Compound  System  Functional  Remark  Energy of the substitutional Ru above the most stable state of Ru there [eV]
interphase-boundary diffusion of Ru along coincidence-matched Cu(111)/Ta-terminated WC-prototype TaN(0001)  lattices matched 4:3 by surface cells, in-plane rotation 30°, TaN lattice strained to fit by -0.6% and -0.6%  r2SCAN meta-GGA  this method missed its lab check; an idealized interface  0.00